Calculated properties

With RPBE, we obtain for N diffusion along the coincidence interface of Cu(111) with Ta-terminated WC-type TaN(0001) (matched at 4:3 surface cells, rotated by 30°, TaN strained by -0.6% and -0.6%) (remark: the same calculation in r2SCAN missed its lab check; an idealized interface) a migration barrier of the interstitial N (along [-101]) of 0.72 eV and a migration barrier of the interstitial N (along [1-21]) of 0.72 eV. With DFT (PBEsol), we obtain for N diffusion along the Rh(111)/Si-terminated 3C-SiC(111) coincidence interface (4:3 heterointerface supercell, azimuthal angle 30°, misfit strain of 0.7% and 0.7% accommodated in SiC) (remark: the same calculation in r2SCAN missed its lab check; an idealized interface) a migration barrier of the interstitial N (along [-101]) of 1.66 eV and a migration barrier of the interstitial N (along [1-21]) of 1.66 eV. With r2SCAN meta-GGA, we obtain for N diffusion along the coincidence interface of Mo(001) with TiN(001) (8:9 heterointerface supercell, azimuthal angle 45°, misfit strain of -0.7% and -0.7% accommodated in TiN) (remark: this method missed its lab check; an idealized interface) a migration barrier of the interstitial N (along [010]) of 1.28 eV and a migration barrier of the interstitial N (along [-100]) of 1.28 eV. Calculations on N diffusion along the coincidence interface of Ru(0001) with β-Si3N4(0001) (25:3 heterointerface supercell, azimuthal angle 30°, misfit strain of 2.6% and 2.6% accommodated in Si$_{3}$N$_{4}$) with RPBE (remark: the same calculation in r2SCAN missed its lab check; an idealized interface) yield a migration barrier of the interstitial N (along [2-1-10]) of 2.41 eV and a migration barrier of the interstitial N (along [01-10]) of 2.41 eV. With RPBE, we obtain for N diffusion along the Σ11 (332)[1-10] symmetric tilt grain boundary in bcc Ta (remark: the same calculation in r2SCAN missed its lab check) a migration barrier of the interstitial N (along [1-10]) of 2.07 eV and a migration barrier of the interstitial N (along [11-3]) of 1.92 eV.